Simulation summary

* amorphous SiO$_{2}$ with 4.1 OH/nm², reaction O-[C3H9Si]* + MoO2Cl2 → O-MoOCl2(O[C3H9Si])* at a full inhibitor layer of hexamethyldisilazane (bound by SiMe3(NHSiMe3) + H* → SiC3H9* + SiC3H11N; 2.8 per nm²), 1.45 nm² cell: r2SCAN+rVV10 (remark: one patch of a glass that a learned potential made; the slab has a lower form) reacting Si-O distance at the transition state (shorter of two) 1.91 Å, longer of the two reacting Si-O distances at the TS 2.13 Å, reacting Mo···O separation at the transition state 2.15 Å
* amorphous HfO$_{2}$ with 6.7 OH/nm², reaction O-[C5H13O2Si]* + MoO2Cl2 → O-MoOCl2(O[C5H13O2Si])* at a full inhibitor layer of trimethoxy(propyl)silane (bound by Si(nPr)(OMe)3 + H* → SiC5H13O2* + CH4O; 2.5 per nm²), 1.19 nm² cell: r2SCAN+rVV10 (remark: an unconfirmed saddle; one patch of a glass that a learned potential made) reacting Si-O distance at the transition state (shorter of two) 1.84 Å, longer of the two reacting Si-O distances at the TS 1.87 Å, reacting Mo···O separation at the transition state 1.94 Å